Task: estimate the HSE06 result for an Au dopant on an Al site in ordered Ga0.25Al0.75P (P-43m) (atomically ordered alloy).
Answer: shortest Au–P bond length, q = -1 2.42 angstrom, Au off-site displacement, q = -1 0.02 angstrom, shortest Au–P bond length, q = -2 2.43 angstrom and Au off-site displacement, q = -2 0.01 angstrom